{"compound": "CdGa4Sb4S", "space_group": "#160", "method": "r²SCAN", "density [g/cm³]": 5.36, "energy above competing phases [meV/atom]": 8, "cohesive energy [eV/atom]": 2.90}
{"compound": "Zr2Au", "space_group": "#139", "method": "r²SCAN", "density [g/cm³]": 9.93, "energy above competing phases [meV/atom]": -2, "cohesive energy [eV/atom]": 5.39, "states at Fermi level [per eV per atom]": 0.42}
{"compound": "Zr4N5", "space_group": "#87", "method": "r²SCAN", "density [g/cm³]": 6.15, "energy above competing phases [meV/atom]": 56, "cohesive energy [eV/atom]": 6.98, "states at Fermi level [per eV per atom]": 0.19}
{"compound": "NaIrP", "space_group": "#129", "method": "r²SCAN", "density [g/cm³]": 7.69, "energy above competing phases [meV/atom]": 16, "states at Fermi level [per eV per atom]": 0.55}
{"compound": "CaFeTeO6", "space_group": "C2", "method": "r2SCAN+U", "density [g/cm³]": 4.66, "energy above competing phases [meV/atom]": 33}
{"compound": "HfAu2", "space_group": "#139", "method": "r²SCAN", "density [g/cm³]": 17.27, "energy above competing phases [meV/atom]": -40, "cohesive energy [eV/atom]": 5.00, "states at Fermi level [per eV per atom]": 0.37}
{"compound": "ZrRhGe", "space_group": "#62", "method": "r²SCAN", "density [g/cm³]": 8.84, "energy above competing phases [meV/atom]": -91, "cohesive energy [eV/atom]": 6.01, "states at Fermi level [per eV per atom]": 0.62}
{"compound": "Zr3ON", "space_group": "#12", "system": "no spin", "method": "r2SCAN+rVV10", "density [g/cm³]": 7.04, "cohesive energy [eV/atom]": 7.06, "states at Fermi level [per eV per atom]": 0.465}
{"compound": "LaMgGaO4", "space_group": "#62", "method": "r²SCAN", "density [g/cm³]": 5.11, "energy above competing phases [meV/atom]": 55, "cohesive energy [eV/atom]": 5.73}
{"compound": "Pu2AlSi2", "space_group": "#71", "method": "r²SCAN", "density [g/cm³]": 9.21, "energy above competing phases [meV/atom]": 43, "cohesive energy [eV/atom]": 4.44, "states at Fermi level [per eV per atom]": 0.77}
{"compound": "Pb3CdSe4", "space_group": "#166", "method": "r2SCAN+rVV10", "density [g/cm³]": 8.00, "energy above competing phases [meV/atom]": 24, "cohesive energy [eV/atom]": 3.34}
{"compound": "Y3CSe2", "space_group": "#164", "method": "rev-vdW-DF2", "density [g/cm³]": 5.73, "energy above competing phases [meV/atom]": 40, "states at Fermi level [per eV per atom]": 0.28}
{"compound": "Mn2AlSi2", "space_group": "#12", "method": "r²SCAN", "density [g/cm³]": 4.91, "energy above competing phases [meV/atom]": 159, "cohesive energy [eV/atom]": 4.04, "states at Fermi level [per eV per atom]": 0.44}
{"compound": "CaO2", "space_group": "#139", "method": "r²SCAN", "density [g/cm³]": 3.33, "energy above competing phases [meV/atom]": 80, "cohesive energy [eV/atom]": 4.67, "observed": "density = 3.23 g/cm³"}
{"compound": "CaCe2N3", "space_group": "P63/mmc", "method": "r²SCAN", "density [g/cm³]": 6.23, "energy above competing phases [meV/atom]": 37, "cohesive energy [eV/atom]": 5.61, "states at Fermi level [per eV per atom]": 0.67}
{"compound": "LaHTe", "space_group": "#187", "method": "r²SCAN", "density [g/cm³]": 6.41, "energy above competing phases [meV/atom]": -101, "cohesive energy [eV/atom]": 4.33}